1. InSnMoO6 in #102, T = 600 K: r²SCAN+U lattice thermal conductivity 7.6 W/(m K), isotopically pure lattice thermal conductivity 7.7 W/(m K), lattice thermal conductivity in 100 nm grains 5.5 W/(m K), lattice thermal diffusivity 2.4 mm²/s, isochoric heat capacity 3.17 MJ/(m³ K), heat capacity weighted anharmonic linewidth percent of frequency 3.3
2. CoInTeO6 in P312: r²SCAN and r²SCAN+U largest Pockels coefficient 1.05 pm/V, largest n3r 13.0 pm/V, largest n3r over the permittivity along the field 1.22 pm/V
3. BiSc(BO3)2 in #148: r²SCAN mean longitudinal polar phonon 63 meV
4. Sr3LaP3 in #198: r²SCAN+rVV10 rms displacement along one axis at 298 K (Sr) 0.098 Å, rms displacement along one axis at 298 K (La) 0.096 Å, rms displacement along one axis at 298 K (P) 0.099 Å
5. IrF3 in #167, T = 300 K: r²SCAN cubic forces at classical thermal displacements percent of harmonic 16, four phonon percent of heat carrying phonons scattering 16, tunnelling percent of conductivity 2
6. CdSnSbP in #9: HSE06 + spin-orbit coupling undoped Seebeck coefficient (300 K) -605 μV/K, undoped Seebeck coefficient (600 K) -337 μV/K, undoped Seebeck coefficient (900 K) -229 μV/K
7. In7AlAs8 in F-43m: r²SCAN+rVV10 and r²SCAN mean longitudinal polar phonon 30 meV
8. Ba3Ta2O8 in R-3m: r²SCAN (remark: has imaginary modes) electronic permittivity 3.46, refractive index 1.86, birefringence 0.031, reflectance below the gap 0.090, electronic polarisability 24.4 Å³ per formula unit, highest polar longitudinal frequency 885 cm-1
9. MgFeTeO6 in P312: r²SCAN+U and HSE06 elastic constant (C11) 264 GPa, elastic constant (C12) 129 GPa, elastic constant (C13) 58.5 GPa, elastic constant (C33) 155 GPa, elastic constant (C44) 45.2 GPa, elastic constant (C15) -0.6 GPa
10. Mg3Si9B36C in R3m: r²SCAN highest phonon frequency 1092 cm-1, mean phonon frequency 608 cm-1, Debye temperature of the mean phonon frequency 1166 K, widest phonon gap 50 cm-1, zero point energy 113.1 meV/atom, isochoric specific heat at 298 K 0.885 J/(g K)
11. ZnBeTe2 in Cm: r²SCAN+rVV10 highest phonon frequency 485 cm-1, highest longitudinal phonon frequency at gamma 476 cm-1, mean phonon frequency 202 cm-1, Debye temperature of the mean phonon frequency 387 K, widest phonon gap 184 cm-1, zero point energy 37.5 meV/atom
12. K3Na2LiTeO6 in #9: r²SCAN electronic permittivity 2.79, ionic permittivity 7.05, refractive index 1.67, birefringence 0.033, reflectance below the gap 0.063, electronic polarisability 16.6 Å³ per formula unit
13. ordered Ba0.75Sr0.25O in #65, conduction electrons: HSE06 + spin-orbit coupling Seebeck coefficient at 900 K (doping 1e+18 per cm³) -652 μV/K, Seebeck coefficient at 900 K (doping 1e+19 per cm³) -454 μV/K, Seebeck coefficient at 900 K (doping 1e+20 per cm³) -262 μV/K, Seebeck coefficient at 900 K (doping 1e+21 per cm³) -101 μV/K
14. Ni2VO3(PO4) in #8: r²SCAN+U and HSE06 (remark: signs depend on the cell's orientation) piezoelectric strain coefficient (d11) 7.7 pC/N, piezoelectric strain coefficient (d12) -1.6 pC/N, piezoelectric strain coefficient (d13) -2.9 pC/N, piezoelectric strain coefficient (d15) -6.2 pC/N, piezoelectric strain coefficient (d24) -2.2 pC/N, piezoelectric strain coefficient (d26) -0.9 pC/N
15. Sr2ZnAsP in #36, T = 300 K: r²SCAN+rVV10 median speed (heat carriers along the best direction) 2.1 km/s, median lifetime (heat carriers along the best direction) 7.5 ps
16. IrAsSe in #29, holes in the valence band: HSE06 + spin-orbit coupling Seebeck coefficient at 600 K (doping 1e+18 per cm³) 692 μV/K, Seebeck coefficient at 600 K (doping 1e+19 per cm³) 494 μV/K, Seebeck coefficient at 600 K (doping 1e+20 per cm³) 299 μV/K, Seebeck coefficient at 600 K (doping 1e+21 per cm³) 124 μV/K
17. Bi2Sb2S3 in #166: HSE06 + spin-orbit coupling undoped conductivity over relaxation time (a, 300 K) 0.083 ×10¹⁸ per Ω m s, undoped conductivity over relaxation time (a, 600 K) 1.6 ×10¹⁸ per Ω m s, undoped conductivity over relaxation time (a, 900 K) 5.5 ×10¹⁸ per Ω m s, undoped conductivity over relaxation time (c, 300 K) 0.053 ×10¹⁸ per Ω m s, undoped conductivity over relaxation time (c, 600 K) 0.96 ×10¹⁸ per Ω m s, undoped conductivity over relaxation time (c, 900 K) 3.1 ×10¹⁸ per Ω m s
18. CaAl2As2O7 in #155: r²SCAN band edge's slope at 300 K (valence edge at a fixed lattice) 0.61 meV/K, band edge's zero point shift (valence edge at a fixed lattice) 452 meV, band edge's shift at 300 K (valence edge at a fixed lattice) 578 meV
19. BaYAgSe3 in #63: r²SCAN+rVV10 mean phonon frequency (Ag) 93 cm-1, mean phonon frequency (Ba) 80 cm-1, mean phonon frequency (Y) 132 cm-1, mean phonon frequency (Se) 135 cm-1
20. full-Heusler Ru2HfSn: r²SCAN strongest Raman line 222 cm-1
21. lisitsynite (KSi2BO6): r²SCAN strongest infrared line 1007 cm-1, strongest infrared line's intensity 1143 km/mol, total infrared intensity 7933 km/mol, highest polar longitudinal frequency 1175 cm-1
22. chalcopyrite GaAs0.5P0.5: r²SCAN volume 21.4 Å³ per atom
23. KPd2O3 in R-3m: HSE06 + spin-orbit coupling undoped Seebeck coefficient with scattering by density of states (900 K) 691 μV/K
24. Cd3BeS4 in #121, T = 300 K: r²SCAN cubic forces at classical thermal displacements percent of harmonic 21, four phonon percent of heat carrying phonons scattering 15, tunnelling percent of conductivity 1
25. HgCdTe2 in I-42d: r²SCAN+rVV10 nearest neighbours (Cd–Te) 2.82 Å, nearest neighbours (Hg–Te) 2.83 Å
26. Pb2UO2(PO4)2 in P-1, at 300 K: r²SCAN lattice thermal conductivity within one 100 nm grain (a) 1.1 W/(m K), lattice thermal conductivity within one 100 nm grain (b) 0.82 W/(m K), lattice thermal conductivity within one 100 nm grain (c) 0.75 W/(m K)
27. ordered ZrSe1.5S1.5 in #6: r²SCAN and r²SCAN+rVV10 refractive indices for light polarised (at θ = 3° from z and φ = 180° from x) 2.372, refractive indices for light polarised (at θ = 87° from z and φ = 0° from x) 2.898, refractive indices for light polarised (along b) 3.114
28. MgGa5O8 in #216: r²SCAN nearest neighbours (Ga–O) 1.98 Å, nearest neighbours (Mg–O) 1.99 Å
29. NiGeO2 in #1: r²SCAN+U volume 12.6 Å³ per atom
30. SrYAgSe2S in #63, conduction electrons: r²SCAN + spin-orbit coupling highest power factor over relaxation time (300 K) 3.9 ×10¹⁰ W/(m K² s), highest power factor over relaxation time (600 K) 12 ×10¹⁰ W/(m K² s), highest power factor over relaxation time (900 K) 23 ×10¹⁰ W/(m K² s)
31. BaSrMo2O8 in I-4m2: r²SCAN mean phonon frequency (Ba) 114 cm-1, mean phonon frequency (Sr) 118 cm-1, mean phonon frequency (Mo) 293 cm-1, mean phonon frequency (O) 412 cm-1
32. Pd2Sc2O7 in #227, conduction electrons: r²SCAN + spin-orbit coupling Seebeck coefficient at 600 K (doping 1e+18 per cm³) -648 μV/K, Seebeck coefficient at 600 K (doping 1e+19 per cm³) -450 μV/K, Seebeck coefficient at 600 K (doping 1e+20 per cm³) -256 μV/K, Seebeck coefficient at 600 K (doping 1e+21 per cm³) -92 μV/K